| Crystal | System | Functional | Remark | Log10 of the rate constant of crossing the barrier in s⁻¹ (from the adsorbed state, 300 °C) | Log10 of the rate constant of crossing the barrier in s⁻¹ (from the adsorbed state, 400 °C) |
|---|---|---|---|---|---|
| α-cristobalite SiO2(101) with 4.9 single silanols per nm² | reaction O-SiMe2Cl* + NH3 → O-SiMe2(NH2)* + HCl (co-reactant's ligand exchange; following O-H* + SiMe2Cl2 → O-SiMe2Cl* + HCl; the grafted Si is bonded to one O of the surface), 1.63 nm² cell | transition-state theory on r2SCAN+rVV10 | this method missed its lab check on barriers; a higher saddle may lie on the way; the products lie above the transition state | 4.3 | 5.3 |